DFT results

[r2SCAN meta-GGA] MoCu (P4/mmm): formation enthalpy = 0.25 eV atom⁻¹
[DFT (PBEsol)] Rh₄Cu (I4/m): formation enthalpy = 0.05 eV atom⁻¹
[BLYP] Mg₃PtAu₂ (P4/mmm) (remark: doubtful: it includes the strain energy of another functional's geometry): formation enthalpy = -0.79 eV atom⁻¹
[r2SCAN meta-GGA] LaB₈ (P6/mmm): formation enthalpy = 0.51 eV atom⁻¹